First-principles data

Task: estimate the PBEsol on rescaled r2SCAN geometries result for a freestanding 2.95 nm thick membrane with (001) surface orientation, made of NbAs (niobium arsenide) (I4₁md) (non-symmetric slab, 20 layers of atoms, niobium-terminated upper face decorated with ordered fluorine adatoms at an areal density of 8.3 nm⁻²) (remark: not checked against measurements).
Answer: fluorine adsorption energy ΔE_ads per adatom (referenced to ½ F₂, negative if favorable, without zero-point correction) -4.55 eV

Q: What does PBEsol on rescaled r2SCAN geometries give for a freestanding 0.66 nm thick membrane with (112) surface orientation, made of NbP (niobium phosphide) (I4₁md) (non-symmetric slab, 6 layers of atoms, niobium-terminated upper face decorated with ordered fluorine adatoms at an areal density of 3.4 nm⁻²) (remark: not checked against measurements)?
A: The fluorine adsorption energy ΔE_ads per adatom (referenced to ½ F₂, negative if favorable, without zero-point correction) is -4.78 eV.